With DFT (r2SCAN), we obtain for SiO2 in I41/amd a calculated band-gap energy of 7.21 eV. When SiO2 (amorphous, fused silica) is measured, the band gap is 9.0 eV (298 K).

Calculations on Cu<sub>2</sub>CdSnO<sub>4</sub> in P-3m1, No. 164 (at a pressure of 5 GPa) with hybrid DFT (HSE06) yield a magnetic moment of 0.07 μ_B/atom.

Calculations on NaAgCl2 in P4/mmm (+2.4% biaxial strain in the (110) plane) with DFT (PBEsol) (remark: without LO-TO splitting) yield a highest optical phonon frequency at Γ of 227 cm^-1.

With r²SCAN+D3(BJ), we obtain for ordered GeS<sub>0.25</sub>Se<sub>1.75</sub> in C2, No. 5 an effective mass of electrons of 1.15 m_e.

With revPBE, we obtain for SrYPt<sub>4</sub>C<sub>4</sub> in F222, No. 22 a near-Fermi-level density of states (DOS, window half-width ≈ 0.2 eV) of 0.481 states/eV per atom.

With MACE-MPA-0 (machine-learned potential), we obtain for Ca<sub>2</sub>TiSnO<sub>6</sub> in P4/mmm, No. 123 a wavenumber of the lowest-lying optical phonon at the Brillouin zone centre (negative if imaginary) of -156.9 cm^-1.

With MACE-MPA-0 (machine-learned potential), we obtain for Mo3Ir in Pm-3n (-1.2% biaxial strain in the (001) plane) an elastic strain energy of 6.184 meV per atom and a mean in-plane stress σ<sub>∥</sub> (positive = tensile) of -5.637 GPa.

Calculations on ScGaO<sub>3</sub> in R32, No. 155 (R32 chemical order, 12% hetero-pairs) with DFT (PBEsol) yield a volume per atom of 10.7 Å^3/atom.